First-principles data

We ran r²SCAN on the polar o-phase of Hf<sub>0.5</sub>Zr<sub>0.5</sub>O<sub>2</sub> (Pca2₁) ((011) layer under equibiaxial strain of +2%, one Hf<sub>16</sub>Zr<sub>16</sub>O<sub>64</sub> special quasi-random cell, domain-wall-free switching with interchange of spacer and polar sublayers) (remark: the same calculation in r2SCAN+rVV10 missed its lab check; real films switch at far lower fields) and found that its E<sub>c</sub>,int from the path's maximum slope, forward direction is 12.3 MV/cm and its backward-switching intrinsic E<sub>c</sub>, from the steepest gradient of the energy–polarization path is 12.7 MV/cm.
When one impact of a neutral 5 eV H atom on bare (0001) face of Ru (target at 0 K, bombarded at normal incidence, line of incidence 0.77 Å from Ru in the surface plane and 1.30 Å from Ru 2.0 Å beneath it, depth zero at the highest host atom, negative on the vacuum side) is calculated with r2SCAN molecular dynamics (remark: one trajectory, not a mean; leaves out the loss to the electrons, which may be larger), the nearest-neighbor distance d<sub>NN</sub> of the projectile at 11.6 fs is 1.54 Å, the nearest-neighbor distance d<sub>NN</sub> of the projectile at 15 fs is 1.40 Å, the nearest-neighbor distance d<sub>NN</sub> of the projectile at 18.4 fs is 1.90 Å, the nearest-neighbor distance d<sub>NN</sub> of the projectile at 24.1 fs is 2.97 Å and the nearest-neighbor distance d<sub>NN</sub> of the projectile at 28.1 fs is 3.40 Å.